First-principles data

TiGeAs (space group P4/nmm) by rSCAN -> ΔH_f -0.60 eV per atom
tetragonal BaRu2C2 (space group I4/mmm, tetragonal) by HSE06 -> B_0 115 GPa
Zn2AsBr (space group P-4m2) by PBEsol -> cell volume per atom 24.3 A^3/atom
L21 Co2MnSb, at 6 GPa by PBEsol -> cell volume per atom 12.6 A^3/atom